Simulation summary

[DFT (LDA)] Cd4SSe2Te (space group P3m1) (remark: doubtful: the gap is so narrow that the bands may be crossed or inverted): theoretical Eg^dir = 0.034 eV